Calculated properties

Q: What does r2SCAN+rVV10 give for Rb2MoAs2O9 in P-1?
A: The B_0 is 34 GPa.

Q: What does PBEsol give for Ca3NiTi8F40 in P1?
A: The B_0 is 23 GPa.